Simulation summary

r2SCAN meta-GGA run on Ra3SrSn2O6 (P-3m1) finished: energy above hull (E_hull) = 0.0 meV/atom, atomization energy per atom = 4.89 eV atom⁻¹, density = 7.21 g/cc, formation energy E_f calculated with spin–orbit coupling (SOC) = -2.409 eV atom⁻¹
r²SCAN+rVV10 run on bismuth chromium selenide (BiCrSe₃) (P2₁/m) finished: Bi 6s orbital occupancy per atom = 1.9, occupied Bi 6s band centre relative to the VBM = -10.92 eV, Bi 6p orbital occupancy per atom = 2.4, Cr 3d orbital occupancy per atom = 4.7, occupied Cr 3d band centre relative to the VBM = -2.53 eV, Se 4p orbital occupancy per atom = 4.5
r²SCAN+rVV10 run on silver uranium chloride (AgUCl₆) (C2/m) finished: Ag 4d orbital occupancy per atom = 9.9, occupied Ag 4d band centre relative to the VBM = -2.15 eV, U 6d orbital occupancy per atom = 2.4, U 5f orbital occupancy per atom = 2.7, occupied U 5f band centre relative to the VBM = -1.41 eV, Cl 3p orbital occupancy per atom = 5.2
r2SCAN meta-GGA run on ordered RuGe₀.₂Si₀.₈ (P4/mmm) finished: bulk resistivity times mean free path along the axis where the product is largest = 20.4 ×10⁻¹⁶ Ω m²
r²SCAN+rVV10 run on C₁₁H₁₄ClN₃O₃S (P1̄) finished: shortest C–S bond length = 1.71 Å, shortest H–Cl bond length = 2.20 Å
r2SCAN meta-GGA run on intermetallic Sc₃NiAl₅ (P6̄2m) finished: Sc-site Vzz = -1.78 ×10²¹ V/m², scandium electric field gradient (EFG) asymmetry parameter = 0.33, Sc NQCC (absolute value) = 9.45 MHz, highest zero-field quadrupole resonance frequency of the Sc nuclei = 2.00 MHz, Ni-site Vzz = 0.21 ×10²¹ V/m², nickel electric field gradient (EFG) asymmetry parameter = 0.00
r²SCAN+rVV10 run on Ga₂TeSeS (Cc) finished: S NQCC (absolute value) = 24.0 MHz, highest zero-field quadrupole resonance frequency of the S nuclei = 12.7 MHz
r²SCAN+rVV10 run on Pb3BrCl5 (C2/m) finished: V/N = 33.5 Å³/atom
r2SCAN meta-GGA run on intermetallic Y₂FeNi (Amm2) finished: formation energy per atom = -0.11 eV atom⁻¹
r²SCAN+rVV10 shifted to the HSE06 gap run on potassium iridium chloride (KIrCl₄) (C2/c) finished: refractive index at 589 nm nearly normal to the bc plane = 1.82, refractive index along the b axis at 589 nm = 1.88, n (λ = 589 nm, E at 8° to c) = 1.96
r2SCAN meta-GGA run on intermetallic MnIr₃Zn₂ (Cmmm) finished: Mn 3d orbital occupancy per atom = 5.5, occupied Mn 3d band center relative to the Fermi level = -2.90 eV, Ir 5d orbital occupancy per atom = 8.3, occupied Ir 5d band center relative to the Fermi level = -2.79 eV, Zn 3d orbital occupancy per atom = 10, occupied Zn 3d band center relative to the Fermi level = -7.01 eV
r2SCAN meta-GGA run on intermetallic MgPd₃Au₃ (P6₃/m) finished: CIELAB lightness = 82, CIELAB a* (+ red, − green) = 1, CIE b* = 5, C* = 5
r2SCAN meta-GGA run on intermetallic Ni₁₄GaSn (P4/mmm) finished: elastic stiffness constant C11 = 341 GPa, elastic stiffness constant C12 = 97.9 GPa, elastic stiffness constant C13 = 167 GPa, elastic stiffness constant C33 = 272 GPa, elastic stiffness constant C44 = 119 GPa, elastic stiffness constant C66 = 60.5 GPa
r2SCAN meta-GGA run on CoRh3 (P-6m2) finished: formation energy per atom = 0.03 eV atom⁻¹
r2SCAN meta-GGA run on intermetallic MnPd₁₂Ga₃ (P4/mmm) finished: V/N = 14.7 Å³/atom
r²SCAN+rVV10 run on scandium indium tin fluoride (ScInSnF₆) (P3m1) finished: energy separation ΔE to the next valence band = 1.52 eV